DFT results

CaGaIrO6 (P-31c) | r2SCAN | field gradient Vzz (Ir): 9.17 ×10²¹ V/m² | field gradient's asymmetry (Ir): 0.55 | quadrupole coupling size (Ir): 181 MHz | highest NQR line (Ir): 94.9 MHz
LaY₂Ir₂PtZn₃ (Amm2) | r2SCAN | field gradient Vzz (Ir): 22.6 ×10²¹ V/m² | field gradient's asymmetry (Ir): 0.49 | quadrupole coupling size (Ir): 447 MHz | highest NQR line (Ir): 232 MHz | field gradient Vzz (Pt): -3.83 ×10²¹ V/m² | field gradient's asymmetry (Pt): 0.19
Cu₅Au₂Ga₂ (P1̄) | r2SCAN | field gradient Vzz (Au): 12.5 ×10²¹ V/m² | field gradient's asymmetry (Au): 0.57 | quadrupole coupling size (Au): 165 MHz | highest NQR line (Au): 86.8 MHz
SrMg2AuGe (I4mm) | r2SCAN | field gradient Vzz (Au): -20.9 ×10²¹ V/m² | field gradient's asymmetry (Au): 0.00 | quadrupole coupling size (Au): 277 MHz | highest NQR line (Au): 138 MHz